Computed values

formula  symmetry  case  theory  result
PdIn2  Fm-3m  (111) surface  DFT-r2SCAN  work function φ 4.16 eV
rhombohedral AlZnPS  #160  -  G0W0@r2SCAN  offset of the lowest direct bandgap above the fundamental bandgap in one-shot GW before excitonic corrections 0.00 eV
rhombohedral InY3Se6  #146  -  AMSET without the carriers' screening of phonons (r2SCAN's bands fitted to HSE06's, with spin-orbit coupling)  POP share of the total electron scattering rate at 600 K (pure crystal) 98 %; best-to-worst-axis S²σ ratio at 600 K from AMSET, at the electron concentration that maximizes the best-axis S²σ 2.8; peak n-type thermoelectric power factor S²σ at 600 K along the most favorable axis, from AMSET 7.7 μW/(cm K²); σ (AMSET, ne = 10¹⁹ cm⁻³, T = 600 K) 5 S/cm; μe (n = 10¹⁹ cm⁻³, 600 K, AMSET) 3 cm²/(V s)
cubic InRhSm4  #216  -  isotropic Eliashberg theory in r2SCAN  superconducting transition temperature from isotropic Eliashberg theory 0.3 K
orthorhombic AuLa  #62  -  DFT-r2SCAN  average volume per atom 27.6 Å³ per atom
rhombohedral Al2Ti5CN2  #166  -  rev-vdW-DF2  theoretical density 4.38 g/cm3; E_hull (compound itself excluded from the hull) 18 meV per atom; density of states at the Fermi energy 0.44 per eV per atom
orthorhombic Dy3CS2  #71  -  DFT-r2SCAN  theoretical density 7.97 g/cm3; E_hull (compound itself excluded from the hull) 10 meV per atom; density of states at the Fermi energy 0.24 per eV per atom
L21 AlNi2Sc  -  -  r2SCAN, Reuss's bound at 300 K  BR (300 K, r2SCAN) 137.2 GPa